Simulation summary

Q: What does SCAN give for intermetallic YSc (space group P6̄m2) (+2.4% biaxial strain in the (0001) plane, other dimensions held)?
A: The density of states within about 0.2 eV of the Fermi energy is 1.956 states/eV per atom, the avg. Fermi velocity vF is 2.429 10⁵ m/s, the strain-induced change in total energy is 9.863 meV/atom and the half-trace of the in-plane stress tensor (compression negative) is 2.559 GPa.

Q: What does rev-vdW-DF2 give for Sn₂C₃ (tin carbide) (space group R3m)?
A: The density of states within about 0.2 eV of the Fermi energy is 0.204 states/eV per atom.

Q: What does DFT (LDA) give for NbWS₃Te (space group P3m1) (+3% biaxial strain in the (0001) plane, other dimensions held)?
A: The density of states within about 0.2 eV of the Fermi energy is 0.766 states/eV per atom.

Q: What does DFT (PBE) give for CuGe₂SnO₅ (space group P3m1) (+1.5% biaxial strain in the (0001) plane)?
A: The density of states within about 0.2 eV of the Fermi energy is 0.263 states/eV per atom, the spin polarization near the Fermi level is -33.89 % and the maximum local spin moment is 0.126 μ_B.

Task: estimate the DFT (r2SCAN) result for FePdNi2 (space group R3m).
Answer: density of states within about 0.2 eV of the Fermi energy 0.927 states/eV per atom, avg. Fermi velocity vF 3.394 10⁵ m/s, spin polarization near the Fermi level -69.95 % and maximum local spin moment 2.991 μ_B

Q: What does DFT (LDA) give for PbSnAs₂ (lead tin arsenide) (space group P6̄m2) (on the lattice of PbSnSb2) (remark: doubtful)?
A: The density of states within about 0.2 eV of the Fermi energy is 0.414 states/eV per atom.

Task: estimate the r²SCAN+rVV10 result for intermetallic Mo₂IrCo (space group P3m1) (+1% biaxial strain in the (0001) plane).
Answer: density of states within about 0.2 eV of the Fermi energy 0.826 states/eV per atom, avg. Fermi velocity vF 3.896 10⁵ m/s, spin polarization near the Fermi level -15.76 % and maximum local spin moment 1.552 μ_B

Q: What does DFT (PBE) give for ordered TiSi₀.₅Ge₀.₅ (space group P2/m)?
A: The density of states within about 0.2 eV of the Fermi energy is 0.594 states/eV per atom and the avg. Fermi velocity vF is 3.360 10⁵ m/s.

Task: estimate the vdW-DF-cx result for intermetallic Pt₅SnPb (space group P4/mmm).
Answer: density of states within about 0.2 eV of the Fermi energy 0.289 states/eV per atom

Q: What does LAK give for ordered In₀.₅Ga₀.₅ (space group C2/m)?
A: The density of states within about 0.2 eV of the Fermi energy is 0.370 states/eV per atom and the avg. Fermi velocity vF is 14.54 10⁵ m/s.

Q: What does DFT (PBEsol) give for Hf3Ru3BiAsP (space group P-6) (at 5 GPa)?
A: The density of states within about 0.2 eV of the Fermi energy is 0.445 states/eV per atom.

Task: estimate the WC result for NiZr (space group Pm-3m).
Answer: density of states within about 0.2 eV of the Fermi energy 1.111 states/eV per atom and avg. Fermi velocity vF 4.496 10⁵ m/s

Q: What does DFT (PBE) give for intermetallic MnFeNi₂ (space group I4̄m2) (+1.2% biaxial strain in the (001) plane) (remark: not the ground state)?
A: The density of states within about 0.2 eV of the Fermi energy is 0.934 states/eV per atom, the avg. Fermi velocity vF is 2.341 10⁵ m/s, the spin polarization near the Fermi level is -14.17 % and the maximum local spin moment is 2.979 μ_B.

Task: estimate the revPBE result for intermetallic CoMn (space group R3̄m) (+2.4% shear strain between [11-20] and [0001]).
Answer: density of states within about 0.2 eV of the Fermi energy 1.536 states/eV per atom, avg. Fermi velocity vF 3.012 10⁵ m/s, spin polarization near the Fermi level 5.81 %, maximum local spin moment 0.625 μ_B, strain-induced change in total energy 3.024 meV/atom and tangential stress 3.110 GPa

Task: estimate the DFT (PBEsol) result for intermetallic PdAg₃Cu₂Sn₂ (space group Pm) (-1% biaxial strain in the (100) plane).
Answer: density of states within about 0.2 eV of the Fermi energy 0.297 states/eV per atom, strain-induced change in total energy 1.678 meV/atom and half-trace of the in-plane stress tensor (compression negative) -1.522 GPa

Task: estimate the DFT (LDA) result for titanium monosilicide (space group Cmmm) (-0.8% uniaxial strain along [001]).
Answer: density of states within about 0.2 eV of the Fermi energy 0.550 states/eV per atom, strain-induced change in total energy 0.450 meV/atom and uniaxial normal stress (compression negative) -1.359 GPa

Task: estimate the DFT (PBE) result for an isolated sheet of Mo₄SSeTe₆ (+3% biaxial strain in its plane).
Answer: density of states within about 0.2 eV of the Fermi energy 0.301 states/eV per atom

Q: What does rSCAN give for CaPd₂As₂ (calcium palladium arsenide) (space group I4/mmm) (-1.5% biaxial strain in the (001) plane)?
A: The density of states within about 0.2 eV of the Fermi energy is 0.382 states/eV per atom, the strain-induced change in total energy is 3.354 meV/atom and the half-trace of the in-plane stress tensor (compression negative) is -1.834 GPa.

Task: estimate the DFT (r2SCAN) result for Al4N2AsSb (space group P-42m).
Answer: density of states within about 0.2 eV of the Fermi energy 0.226 states/eV per atom

Q: What does DFT (PBE) give for rock-salt TaC (space group Fm-3m) (-1% uniaxial strain along [111])?
A: The density of states within about 0.2 eV of the Fermi energy is 0.318 states/eV per atom, the avg. Fermi velocity vF is 9.451 10⁵ m/s, the strain-induced change in total energy is 1.460 meV/atom and the uniaxial normal stress (compression negative) is -4.180 GPa.

Task: estimate the revPBE result for Ta3Nb3Sb2 (space group Pmm2) (remark: doubtful).
Answer: density of states within about 0.2 eV of the Fermi energy 0.425 states/eV per atom

Q: What does DFT (PBE) give for CoRuNi2Ge4 (space group Pm)?
A: The density of states within about 0.2 eV of the Fermi energy is 0.406 states/eV per atom.

Q: What does SCAN give for intermetallic PtNi₅ (space group Pmmm) (-3% uniaxial strain along [001])?
A: The density of states within about 0.2 eV of the Fermi energy is 1.151 states/eV per atom, the spin polarization near the Fermi level is -71.64 % and the maximum local spin moment is 0.849 μ_B.

Q: What does DFT (PBEsol) give for ordered Hg₀.₅Cd₀.₅Te (space group R3̄m)?
A: The density of states within about 0.2 eV of the Fermi energy is 0.536 states/eV per atom and the avg. Fermi velocity vF is 6.580 10⁵ m/s.